Calculated properties

Within r²SCAN, strontium zinc indium germanide (Sr<sub>3</sub>Zn<sub>2</sub>In<sub>2</sub>Ge<sub>4</sub>) (P-3m1, No. 164) is found to have a resistivity times mean free path along worst axis of 505 ×10⁻¹⁶ Ω m².
Within r2SCAN+U, francium zinc nickel fluoride (FrZnNiF<sub>6</sub>) (Imma, No. 74) is found to have an electron mass (along c) of 3.3 m_e and an electron mass (along a) of 8.3 m_e.
Within HSE, erbium pyrogermanate (Er<sub>2</sub>Ge<sub>2</sub>O<sub>7</sub>) (remark: 4f levels left out) is found to have a calculated band gap of 5.77 eV.
thallium copper niobium sulfide (Tl<sub>2</sub>CuNbS<sub>4</sub>) (Fddd, No. 70) was studied in r2SCAN+rVV10, where its mean Bader basin volume (Tl) equals 30.6 Å³, its mean Bader basin volume (Cu) equals 13.4 Å³, its mean Bader basin volume (Nb) equals 13.5 Å³ and its mean Bader basin volume (S) equals 28.6 Å³.
Ti2PtZn2 (I4/mmm) was studied in r²SCAN, where its mean interband ε2 from 800 to 2500 nm equals 33.
Within r²SCAN, thulium nickel silicide (Tm<sub>3</sub>Ni<sub>6</sub>Si<sub>2</sub>) (Im-3m, No. 229) is found to have a mean Bader basin volume (Tm) of 15.5 Å³, a mean Bader basin volume (Ni) of 13.3 Å³ and a mean Bader basin volume (Si) of 16.2 Å³.
Within r²SCAN, Ca<sub>16</sub>Mg<sub>12</sub>Al intermetallic (Cm, No. 8) is found to have a resistivity times mean free path along worst axis of 36.4 ×10⁻¹⁶ Ω m².
Within r²SCAN, calcium silver germanide (Ca<sub>2</sub>AgGe) (Fm-3m, No. 225) is found to have an interband ε2 (3 eV) of 9.0 and an interband ε2 (5 eV) of 3.9.
Within r²SCAN, cerium palladium phosphide (Ce<sub>6</sub>Pd<sub>6</sub>P<sub>17</sub>) (I-43m, No. 217) is found to have a colour CIELAB (L*) of 73, a colour CIELAB (a*) of -1, a colour CIELAB (b*) of 0.00 and a colour CIELAB (C*) of 1.
cesium copper arsenide (Cs<sub>3</sub>Cu<sub>3</sub>As<sub>2</sub>) (R-3m, No. 166) was studied in HSE, where its calculated least direct gap equals 2.05 eV and its calculated band gap with spin-orbit coupling equals 2.02 eV.
Within r2SCAN+rVV10, sodium bismuth chloride (NaBi<sub>2</sub>Cl<sub>7</sub>) (P-1, No. 2) is found to have a formation energy of -1.39 eV/atom.
lanthanum magnesium hydride (LaMg<sub>2</sub>H<sub>7</sub>) (P4<sub>1</sub>2<sub>1</sub>2, No. 92) was studied in GW (G0W0 from r2SCAN), where its quasiparticle weight at valence top equals 0.78 and its quasiparticle weight at conduction bottom equals 0.80.